Simulation summary

r2SCAN+rVV10 predicts that La₂MnAlO₆ (R3̄) has a density of states within about 0.2 eV of the Fermi energy of 0.301 states/eV per atom, a spin polarisation of the electronic states near the Fermi level of 100 % and a maximum atom-resolved spin moment of 3.496 μB.

DFT (PBEsol) gives HfPd₄Ga₃ (R3̄m) a density of states within about 0.2 eV of the Fermi energy of 0.503 states/eV per atom.

DFT-LDA gives TiSnPtSe₆ (P3m1) a density of states within about 0.2 eV of the Fermi energy of 0.222 states/eV per atom.

DFT-LDA predicts that PdTeI2 (P21/m) (+1.5% shear strain between [100] and [010]) (remark: doubtful: this method may have relaxed the cell to another structure than the given one) has a density of states within about 0.2 eV of the Fermi energy of 0.146 states/eV per atom.

vdW-DF3-opt1 predicts that Ni₃Sn (Pmmn) has a density of states within about 0.2 eV of the Fermi energy of 0.635 states/eV per atom.

DFT-LDA predicts that CoIn2 (Fm-3m) (on the lattice of PdIn2) has a density of states within about 0.2 eV of the Fermi energy of 0.897 states/eV per atom, a mean Fermi velocity ⟨v_F⟩ of 4.668 10⁵ m/s and a maximum atom-resolved spin moment of 0.000 μB.

TPSS gives BaTlO3 (Pm-3m) a density of states within about 0.2 eV of the Fermi energy of 0.388 states/eV per atom.

TPSS predicts that Nb₂Mn (I4/mmm) has a density of states within about 0.2 eV of the Fermi energy of 0.527 states/eV per atom and a mean Fermi velocity ⟨v_F⟩ of 5.642 10⁵ m/s.

hybrid DFT (HSE06) gives Pt7Ni (Fm-3m) (-3% uniaxial strain along [111], other dimensions held) a density of states within about 0.2 eV of the Fermi energy of 0.559 states/eV per atom, a spin polarisation of the electronic states near the Fermi level of -3.83 % and a maximum atom-resolved spin moment of 1.506 μB.

DFT (PBEsol) gives Y₅LiIn₄ (P4/mmm) (at 2 GPa) a density of states within about 0.2 eV of the Fermi energy of 0.664 states/eV per atom.

DFT-LDA predicts that MoRuSi (P6̄m2) has a density of states within about 0.2 eV of the Fermi energy of 0.364 states/eV per atom and a mean Fermi velocity ⟨v_F⟩ of 5.411 10⁵ m/s.

PBEsol+U predicts that Ti₂AlO (P6₃/mmc) has a density of states within about 0.2 eV of the Fermi energy of 0.652 states/eV per atom.

SOGGA gives Y2AsSb (P3m1) (at 6 GPa) a density of states within about 0.2 eV of the Fermi energy of 0.205 states/eV per atom.

OFR2 gives ErZrCo₂ (Fm3̄m) a density of states within about 0.2 eV of the Fermi energy of 0.562 states/eV per atom, a mean Fermi velocity ⟨v_F⟩ of 3.728 10⁵ m/s, a spin polarisation of the electronic states near the Fermi level of 8.81 % and a maximum atom-resolved spin moment of 2.642 μB.

hybrid DFT (HSE06) predicts that Hf₂Zn₃Al₃ (Pmmm) has a density of states within about 0.2 eV of the Fermi energy of 0.217 states/eV per atom.

rev-vdW-DF2 gives nickel(III) sulfide (R3̄m) (at 4.5 GPa) a density of states within about 0.2 eV of the Fermi energy of 0.373 states/eV per atom.

DFT-LDA gives Fe₃Ir (P4/mmm) (+3.6% biaxial strain in the (001) plane) a density of states within about 0.2 eV of the Fermi energy of 0.835 states/eV per atom, a mean Fermi velocity ⟨v_F⟩ of 3.093 10⁵ m/s, a spin polarisation of the electronic states near the Fermi level of -13.75 % and a maximum atom-resolved spin moment of 2.739 μB.

rev-vdW-DF2 gives PtNi₃Cu₃Al (R3m) a density of states within about 0.2 eV of the Fermi energy of 0.578 states/eV per atom.

TASK predicts that Ti₃Pd₂PtIn₃ (P6̄2m) has a density of states within about 0.2 eV of the Fermi energy of 0.365 states/eV per atom, a spin polarisation of the electronic states near the Fermi level of 27.40 % and a maximum atom-resolved spin moment of 0.679 μB.

LAK predicts that CsCl-type lanthanum antimonide (Pm3̄m) has a density of states within about 0.2 eV of the Fermi energy of 0.560 states/eV per atom and a mean Fermi velocity ⟨v_F⟩ of 3.600 10⁵ m/s.

DFT-LDA gives BaNiPb₃ (I4mm) (on the lattice of BaPdPb3) a density of states within about 0.2 eV of the Fermi energy of 0.381 states/eV per atom.

DFT-LDA gives Co₆PdNi (Pmm2) a density of states within about 0.2 eV of the Fermi energy of 0.989 states/eV per atom, a spin polarisation of the electronic states near the Fermi level of -66.93 % and a maximum atom-resolved spin moment of 1.625 μB.

MS0 gives Ag₅Cu₃ (I4mm) (-3% uniaxial strain along [100], other dimensions held) a density of states within about 0.2 eV of the Fermi energy of 0.248 states/eV per atom.

DFT (PBEsol) predicts that La₂Pd₃CuGa₄ (P4̄m2) (-1.6% uniaxial strain along [100]) (remark: doubtful) has a density of states within about 0.2 eV of the Fermi energy of 0.629 states/eV per atom and a strain energy per atom of 1.404 meV/atom.